Simulation summary

RPBE//r2SCAN+rVV10 predicts that the reaction H2(g) + Br* → H* + HBr(g) (exchange with a surface group; the two bonds swap partners) at a surface Si atom on Br/Si(111) (1.15 nm² cell) (remark: not checked against measurements) has an energy of the separated products relative to the separated reactants of 0.24 eV, a reaction energy from separated reactants to adsorbed products, before desorption of 0.31 eV and an energy required to desorb the gaseous product of -0.07 eV.

r2SCAN+rVV10 gives the reaction RuO4 → RuO3* + O* at a full inhibitor layer of butanoic acid (bound by nPrCOOH → C4H7O2* + ½ H2; 6.1 per nm²), less one molecule per cell, on bare Cu(111) (1.48 nm² cell) (remark: not checked against measurements; the inhibitors move aside, over an unknown barrier) a ΔE_rxn (separated reactants → adsorbed products) of -3.00 eV.

optB88-vdW//rev-vdW-DF2 predicts that the reaction CH3CNHCH3* → CH3CNHCH2* + H* on Ir(111) (remark: not checked against measurements) has a reaction energy with each species adsorbed separately of -0.13 eV.

rev-vdW-DF2 predicts that the surface step NH3* + F* ⟶ NH2* + HF* on tetragonal MoSi2(112) terminated by Si (remark: not checked against measurements) has a reaction energy with each species adsorbed separately of 1.40 eV.

r2SCAN+rVV10//rev-vdW-DF2 predicts that the reaction TaNF* → TaN* + F* on N-terminated ε-TaN(10-11) (remark: this method puts whole depositions too far uphill) has a reaction energy with each species adsorbed separately of 0.33 eV.

HSE06-D3(BJ)//r2SCAN+rVV10 predicts that the reaction C6H5S* + H2 → PhSH + H* at a full inhibitor layer of benzenethiol (bound by PhSH + OH* → C6H5S* + H2O; 2.7 per nm²) on amorphous Al2O3 with 7.2×10¹⁴ OH/cm² (1.11 nm² cell) (remark: r2SCAN+rVV10 missed its lab check on layers' densities and losses; one patch of a glass that a learned potential made; the reference surface relaxed to a lower form; the slab has a lower form) has a ΔE_rxn (separated reactants → adsorbed products) of 0.72 eV, a reaction energy between isolated reactants and isolated products of 1.91 eV and an energy of desorption of the volatile product of 1.18 eV.

rev-vdW-DF2//r2SCAN+rVV10 gives the reaction Br* + H* → HBr(g) (recombinative desorption) at two neighbouring atoms of a step's edge (Si-Br and Si-H) on otherwise hydrogen-terminated 4H-SiC(000-1) surface with steps one bilayer high (2.62 nm² cell) (remark: not checked against measurements; a structure isn't fully relaxed; its electronic state is in doubt) a reaction energy with products at infinite separation of 4.02 eV and an energy required to desorb the gaseous product of 0.28 eV.

ωB97M-V//r2SCAN+rVV10 predicts that the reaction BuSH → SBu* + H* (by S-H scission, opening one of the surface's Si-N bonds; BuSH = butanethiol) on amorphous Si3N4 film surface with NH2 and NH site densities of 4.3 and 4.3 nm⁻², respectively (1.16 nm² cell) (remark: not checked against measurements; its edge-sharing tetrahedra may be unusually reactive; one patch of a glass that a learned potential made; the slab has a lower form) has a ΔE_rxn (separated reactants → adsorbed products) of -0.73 eV.

rev-vdW-DF2 predicts that the reaction Ru(cymene)(chd)* → Ru(cyclo[C(C(CH3)2)CHCHC(CH3)CHCH])(chd)* + H* on Ru(0001) (chd: 1,3-cyclohexadiene, cymene: p-cymene) (remark: this method puts whole depositions too far uphill; a bond is so stretched that an adsorbate may be little more than its pieces) has a reaction energy with each species adsorbed separately of -2.29 eV.

rev-vdW-DF2 gives the reaction Ti(N(CH3)2)2N* + H* → Ti(N(CH3)2)N* + HN(CH3)2* on N/Ti-terminated TiN(100) (remark: this method puts whole depositions too far uphill) a reaction energy with each species adsorbed separately of 0.91 eV.

rev-vdW-DF2//r2SCAN+rVV10 predicts that the reaction O-H* + RuCp2 → O-Ru(C5H5)* + CpH (RuCp2 = bis(cyclopentadienyl)ruthenium) at a full inhibitor layer of butylphosphonic acid (bound by BuPO3H2 + OH* → PC4H10O3* + H2O; 3.4 per nm²), less one molecule per cell, on amorphous SiO2 with 4.1×10¹⁴ OH/cm² (1.45 nm² cell) (remark: not checked against measurements; one patch of a glass that a learned potential made; the slab has a lower form) has a ΔE_rxn (separated reactants → adsorbed products) of 0.88 eV.

r2SCAN+rVV10//rev-vdW-DF2 predicts that the reaction Pt(CH3)3(Cp)* + H* → Pt(CH3)3* + CpH* on Si-terminated PtSi(011) (axes b < a < c) (remark: this method puts whole depositions too far uphill) has a reaction energy with each species adsorbed separately of -2.53 eV.